Formula  Case  Theory  Remark  Result
a-SiO₂ slab with 4.1 surface OH per nm²  reaction O-[C3H9Si]* + Cu(dmap)2 → O-Cu(dmap)* + [C3H9Si]dmap (Cu(dmap)2 = bis(1-dimethylamino-2-propoxo)copper) at a full inhibitor layer of (dimethylamino)trimethylsilane (bound by SiMe3(NMe2) + H* → SiC3H9* + C2H7N; 2.8 per nm²), less one molecule per cell,, in-plane cell area 1.45 nm²  optB88-vdW//r2SCAN+rVV10  not checked against measurements; one patch of a glass that a learned potential made; the slab has a lower form  final-state energy with products adsorbed, relative to reactants at infinite separation -0.10 eV; reaction energy between isolated reactants and isolated products 0.68 eV
clean (110) surface of tungsten  reaction C3H7O* → C3H7* + O* at a full inhibitor layer of isopropanol (bound by iPrOH → C3H7O* + ½ H2; 4.0 per nm²), in-plane cell area 1.48 nm²  r2SCAN+rVV10  this method missed its lab check on layers' densities and losses; the products may lie far above their lowest places  ΔE_rxn to the adsorbed products -0.84 eV
clean TiN (100) facet  reaction [C4H9S]* + TiBr4 → Br* + [C4H9S]TiBr3 at a full inhibitor layer of butanethiol (bound by BuSH → C4H9S* + ½ H2; 5.6 per nm²), in-plane cell area 1.78 nm²  r2SCAN+rVV10  not checked against measurements; other bonds change too; the reference layer relaxed to a lower form  reaction energy between isolated reactants and isolated products 1.57 eV
a-Si₃N₄ with an areal density of 4.3 per nm² for NH₂ and 4.3 per nm² for NH  reaction N-H* + Ru(EtCp)(NC4H4) → N-Ru(EtCp)* + pyrrole (Ru(EtCp)(NC4H4) = (ethylcyclopentadienyl)(pyrrolyl)ruthenium), in-plane cell area 1.16 nm²  ωB97M-V//r2SCAN+rVV10  not checked against measurements; its edge-sharing tetrahedra may be unusually reactive; one patch of a glass that a learned potential made; the slab has a lower form  net reaction energy with reactants and products at infinite separation and the surface annealed 0.85 eV
dimerized Si(100)-(2×1) slab bearing one NH₂ per dimer along one side of the row and one H per dimer along the other  reaction [C4H9S]* + Ru(EtCp)2 → EtCp* + [C4H9S]Ru(EtCp) (Ru(EtCp)2 = bis(ethylcyclopentadienyl)ruthenium) at a full inhibitor layer of butanethiol (bound by BuSH + NH2* → C4H9S* + NH3; 3.4 per nm²), less one molecule per cell,, in-plane cell area 1.18 nm²  r2SCAN+rVV10  not checked against measurements  reaction energy between isolated reactants and isolated products 2.37 eV
clean (0001) surface of ruthenium  reaction [C6H5S]* + HfCp(NMe2)3 → NMe2* + [C6H5S]Hf(C5H5)(NMe2)2* (HfCp(NMe2)3 = (cyclopentadienyl)tris(dimethylamido)hafnium) at a full inhibitor layer of benzenethiol (bound by PhSH → C6H5S* + ½ H2; 1.9 per nm²), in-plane cell area 1.57 nm²  rev-vdW-DF2//r2SCAN+rVV10  not checked against measurements  final-state energy with products adsorbed, relative to reactants at infinite separation 0.31 eV
clean (111) surface of platinum  reaction MoO2Cl2 → MoO2Cl* + Cl* at a full inhibitor layer of acetic acid (bound by AcOH → C2H3O2* + ½ H2; 7.2 per nm²), in-plane cell area 1.67 nm²  rev-vdW-DF2//r2SCAN+rVV10  not checked against measurements; includes a rearrangement of the surface; the inhibitors move aside, over an unknown barrier  final-state energy with products adsorbed, relative to reactants at infinite separation -0.54 eV
bare cubic TaN(100), distorted  reaction Ta(NMe2)5 → Ta(NMe2)4* + NMe2* (Ta(NMe2)5 = pentakis(dimethylamido)tantalum) at a full inhibitor layer of bis(dimethylamino)dimethylsilane (bound by SiMe2(NMe2)2 → SiC4H12N* + C2H6N*; 1.3 per nm²), in-plane cell area 1.54 nm²  rev-vdW-DF2//r2SCAN+rVV10  not checked against measurements; a product has no bond to the surface, and might desorb; its electronic state is in doubt; the ideal slab's distortion is peculiar to this cell  final-state energy with products adsorbed, relative to reactants at infinite separation -0.06 eV
a-Al₂O₃ slab with 7.2 surface OH per nm²  reaction C10H23Si* + H2 → C10H24Si + H* at a full inhibitor layer of (dimethylamino)dimethyl(octyl)silane (bound by SiMe2(nOct)(NMe2) + H* → SiC10H23* + C2H7N; 2.7 per nm²), in-plane cell area 1.11 nm²  ωB97M-V//r2SCAN+rVV10  r2SCAN+rVV10 missed its lab check on layers' densities and losses; one patch of a glass that a learned potential made; the slab has a lower form  final-state energy with products adsorbed, relative to reactants at infinite separation 0.98 eV; reaction energy between isolated reactants and isolated products 2.30 eV; energy cost of desorbing the volatile by-product 1.31 eV
amorphous TiO2 with 4.1 OH per nm², carrying the product of O-H* + Ru(C6H6)(chd) → O-Ru(C6H6)(chd·H)*  reaction Ru(C6H6)(chd·H)* + H2 → RuH(C6H6)* + chd·H2, 1.46 nm² cell  rev-vdW-DF2//r2SCAN+rVV10  not checked against measurements; one patch of a glass that a learned potential made  final-state energy with products adsorbed, relative to reactants at infinite separation 0.49 eV; reaction energy between isolated reactants and isolated products 1.03 eV; energy cost of desorbing the volatile by-product 0.54 eV
a-WO₃ with 4.1 OH/nm² (W native oxide model)  reaction C4H10O3P* + H2 → BuPO3H2 + H* at a full inhibitor layer of butylphosphonic acid (bound by BuPO3H2 + OH* → PC4H10O3* + H2O; 1.4 per nm²), in-plane cell area 1.46 nm²  ωB97M-V//r2SCAN+rVV10  r2SCAN+rVV10 missed its lab check on layers' densities and losses; one patch of a glass that a learned potential made; other bonds change too  reaction energy between isolated reactants and isolated products 2.27 eV; energy cost of desorbing the volatile by-product 1.22 eV
amorphous HfO2 with 6.7 OH per nm², carrying the product of Mo(CO)6 → Mo(CO)5* + CO  reaction Mo(CO)5* + H2 → Mo(CO)4(H2)* + CO, 1.19 nm² cell  rev-vdW-DF2//r2SCAN+rVV10  not checked against measurements; one patch of a glass that a learned potential made  final-state energy with products adsorbed, relative to reactants at infinite separation 0.77 eV; reaction energy between isolated reactants and isolated products 1.11 eV; energy cost of desorbing the volatile by-product 0.33 eV